First-principles data

Formula & Symmetry & Theory & Remark & Energy of mixing from Ba2ZrTiO6 and Sr2ZrTiO6 in the Fm-3m structure [meV/atom] \\
\hline
BaSrZrTiO$_{6}$ & F$\bar{4}$3m & HSE & doubtful: it includes the strain energy of another functional's geometry & 3.992 \\